Q: What does DFT (PBEsol) give for germanium phosphide (GeP) in I4mm (lattice fixed to that of SnP)?
A: The density of states within about 0.2 eV of the Fermi level is 0.310 states/eV per atom and the mean Fermi velocity is 11.17 10⁵ m/s.

Q: What does r2SCAN+D3(BJ) give for Ca3Ga3Si2TaO14 in P321?
A: The calculated band gap is 4.80 eV.

Task: estimate the AM05 result for Mn2Co3Ga in Cmmm.
Answer: net magnetic moment 1.37 μB per atom

Q: What does DFT (PBEsol) give for AuS2Cl in C2221 (on the lattice of AuS2Br)?
A: The calculated smallest direct gap is 1.344 eV.

Task: estimate the SevenNet-0 (machine-learned potential) result for Sc6TaVO2 in Fm-3m.
Answer: volume 17.7 Å³ per atom

Q: What does HSE06 hybrid DFT give for Ga2BP3 in Cmc21?
A: The calculated band gap is 1.87 eV.

Task: estimate the DFT (PBEsol) result for La2PtCuC in P4/mmm.
Answer: density of states within about 0.2 eV of the Fermi level 0.764 states/eV per atom, shear modulus (Hill average) 37.03 GPa, Young's modulus (Hill average) 98.56 GPa, elastic constant C11 158.2 GPa, elastic constant C12 35.41 GPa and elastic constant C13 54.52 GPa

Q: What does SevenNet-0 (machine-learned potential) give for LaY4Cd in P4/mmm?
A: The elastic constant C44 is 4.20 GPa, the Poisson's ratio (Hill average) is 0.437, the longitudinal speed of sound in a polycrystal is 2.949 km/s, the transverse speed of sound in a polycrystal is 0.984 km/s and the elastic Debye temperature is 105.5 K.